Computed values

Q: What does HSEsol give for GeSi11 [P-4m2, No. 115]?
A: The calculated band gap is 1.07 eV.

Task: estimate the r2SCANh result for As5In6Sb [P3m1, No. 156] (-1% [0001] uniaxial strain) (remark: doubtful: the run may have ended in a false, metastable or unconverged electronic or spin state).
Answer: calculated band gap 0.27 eV

Task: estimate the Stillinger-Weber (force field) result for Hg2SSeTe2Zn2 [P3m1, No. 156] (-3% [0001] uniaxial strain).
Answer: energy relative to the unstrained cell 5.418 meV/atom and uniaxial stress, positive in tension -2.063 GPa

Task: estimate the PET-OMat-S (machine-learned potential) result for MoN2Nb [P-3m1, No. 164] (remark: without LO-TO splitting).
Answer: highest zone-center phonon frequency 506 cm-1